Simulation summary

compound & space group & functional & mean distance from Sr to its 12 nearest neighbours [Å] & mean distance from Ca to its 12 nearest neighbours [Å] \\
\hline
Li4Ba2SrCaBi4 & C2/m & HSE & 3.390 & 3.358 \\